Computed values

Task: estimate the DD-PBE0 on HSE06 geometries result for a defect pair of Ga on the Hf site and W on the Hf site in HfO4Zr in No. 7 (polar orthorhombic phase, Hf and Zr in alternate (001) planes, charge -1, spin 1, about C1 symmetry, nucleus: W with 7 O at 1.99 to 2.30 Å, part of the defect and with the most spin) (remark: transition-metal guests' couplings missed their lab check; much of the isotropic part may be the PAW potential's error; the PAW potential made test molecules' isotropic parts too large; the orbital term is left out, and may be large; the isotropic part lacks core polarization).
Answer: A_iso(¹⁸³W) -198 MHz